DFT results

a-SiO2 (4.1 OH/nm²), reaction O-H* + Ru(EtCp)2 → O-Ru(EtCp)* + EtCpH (Ru(EtCp)2 = bis(ethylcyclopentadienyl)ruthenium) at a full inhibitor layer of phenol (bound by phenol + OH* → C6H5O* + H2O; 4.1 per nm²), less one molecule per cell,, cell footprint 1.45 nm²
functional: optB88-vdW//r2SCAN+rVV10
remark: not checked against measurements; from a constrained structure, not a true saddle; one patch of a glass that a learned potential made; the slab has a lower form
ETS − E(separated reactants): 4.86 eV
activation barrier from the adsorbed state: 6.00 eV

clean Cu(111) surface, reaction HfCp2Me2 → Hf(C5H5)2Me* + Me* (HfCp2Me2 = bis(cyclopentadienyl)dimethylhafnium) at a full inhibitor layer of 3-hexyne (bound by hexyne → C6H9* + ½ H2; 2.7 per nm²), 1.48 nm² slab cell, gas phase at 10 Pa
functional: transition-state theory on r2SCAN+rVV10
remark: not checked against measurements; from a constrained structure, not a true saddle; the inhibitors move aside, over an unknown barrier; with estimated vibrations
Ea(from adsorbed state, 250 °C) in the Arrhenius rate law: 1.61 eV
log10 A (s⁻¹), reaction from the adsorbed state, 250 °C: 12.0
log10 of the first-order rate constant for reaction of the adsorbed species, in s⁻¹, at 250 °C: -3.4
log10 of the site-normalised forward rate (s⁻¹) at 250 °C, reverse step neglected: -12.6

bare TiN(100) slab, reaction MoO2Cl2 → MoO2Cl* + Cl* at a full inhibitor layer of 1,2-ethanedithiol (bound by ethanedithiol → C2H5S2* + ½ H2; 3.4 per nm²), cell footprint 1.78 nm²
functional: r2SCAN+rVV10
remark: not checked against measurements; from a constrained structure, not a true saddle; the inhibitors move aside, over an unknown barrier; the reference layer relaxed to a lower form
ETS − E(separated reactants): -1.52 eV
activation barrier from the adsorbed state: 0.75 eV
increase in TS energy caused by the inhibitor, relative to the uninhibited surface, each at its best site: 2.43 eV

Ru(0001), with a quarter layer of O in hcp hollows (2×2), tricarbonyl(trimethylenemethane)ruthenium adsorbed on a full inhibitor layer of (dimethylamino)trimethylsilane (bound by SiMe3(NMe2) → SiC3H9* + C2H6N*; 1.1 per nm²), less one molecule per cell,, 1.76 nm² cell, gas at 10 Pa
functional: transition-state theory on r2SCAN+rVV10
remark: not checked against measurements; with estimated vibrations
log10 of the fractional coverage of physisorbed or chemisorbed intact molecules in equilibrium with the gas at 250 °C, not counting reactions: 0.0